DFT results

Within PBEsol, MgHF in I41md is found to have a formation energy from the elements of -1.87 eV per atom.
Within SCAN+rVV10, Bi2TaSbO8 in P2/c (remark: doubtful: it includes the strain energy of another functional's geometry) is found to have a formation energy from the elements of -1.75 eV per atom.